## Rh<sub>2</sub>HfSn [I4/mmm], face: (1 1 2)
DFT (r2SCAN) results
surface energy of the lowest termination of (112): 1.04 J/m²
work function of the lowest termination of (112): 4.61 eV